First-principles data

Crystal, Space group, Functional, Computed minimum direct band gap (G0W0+SOC) [eV], "Computed Eg,dir − Eg (G0W0+SOC) [eV]"
Ba3 C1 O5, "I4/mcm, No. 140", G0W0 from r2SCAN (with r2SCAN's spin-orbit coupling added), 5.92, 0.00
SiAsS, P-1, G0W0 from r2SCAN (with r2SCAN's spin-orbit coupling added), 2.79, 0.41
Al2 Ga2 Ge1 Sb2 Te1, "P222, No. 16", G0W0 from r2SCAN (with r2SCAN's spin-orbit coupling added), 1.23, 0.00
Nowotny–Juza LiMgAs, -, G0W0 from r2SCAN (with r2SCAN's spin-orbit coupling added), 3.00, 0.55
AlAsO4 (aluminum orthoarsenate), "P2/c, No. 13", G0W0 from r2SCAN (with r2SCAN's spin-orbit coupling added), 5.78, 0.00
Al2 As4 Sn1 Zn1, "I-4, No. 82", G0W0 from r2SCAN (with r2SCAN's spin-orbit coupling added), 1.62, 0.00
pyrite-type GeN2, -, G0W0 from r2SCAN (with r2SCAN's spin-orbit coupling added), 4.47, 0.50
Be1 Mg1 Te2, "I-42d, No. 122", G0W0 from r2SCAN (with r2SCAN's spin-orbit coupling added), 3.31, 0.00
Ca3PbSe3S, Pm-3m, G0W0 from r2SCAN (with r2SCAN's spin-orbit coupling added), 0.71, 0.00
Cs4 Se3 Zn1, "P2_1/m, No. 11", G0W0 from r2SCAN (with r2SCAN's spin-orbit coupling added), 3.69, 0.00
Mg3 O12 Pb1 Ti4, "R-3, No. 148", G0W0 from r2SCAN (with r2SCAN's spin-orbit coupling added), 5.34, 0.56
Al28 Mg1 O42, "P3, No. 143", G0W0 from r2SCAN, 5.81, 0.00
AcMg3Sb3, R-3, G0W0 from r2SCAN (with r2SCAN's spin-orbit coupling added), 2.08, 0.64
Sr4As2O, P4/nmm, G0W0 from r2SCAN (with r2SCAN's spin-orbit coupling added), 1.97, 0.10
H2 Lu2 O6 Sc2 Se1, "R-3m, No. 166", G0W0 from r2SCAN (with r2SCAN's spin-orbit coupling added), 3.78, 0.00
CaO2, Pa-3, G0W0 from r2SCAN, 7.15, 0.11
Be1 Te2 Zn1, "I-42d, No. 122", G0W0 from r2SCAN (with r2SCAN's spin-orbit coupling added), 2.94, 0.05
Ba1 Ca1 H4, "Pnma, No. 62", G0W0 from r2SCAN (with r2SCAN's spin-orbit coupling added), 3.94, 0.53
NaGaAlAsTe2, Pmm2, G0W0 from r2SCAN (with r2SCAN's spin-orbit coupling added), 1.59, 0.00
Mg4 S1 Se3, "Pm-3m, No. 221", G0W0 from r2SCAN (with r2SCAN's spin-orbit coupling added), 3.63, 0.00
Ba2PbTiO6, Cm, G0W0 from r2SCAN (with r2SCAN's spin-orbit coupling added), 2.50, 0.00
As1 Li1 Na1 O6 Sb1, "R3, No. 146", G0W0 from r2SCAN (with r2SCAN's spin-orbit coupling added), 6.21, 0.14
HfGeO4 (hafnium germanate), "P2_1/c, No. 14", G0W0 from r2SCAN (with r2SCAN's spin-orbit coupling added), 5.85, 0.00
WSeCl4, I4, G0W0 from r2SCAN (with r2SCAN's spin-orbit coupling added), 3.30, 0.05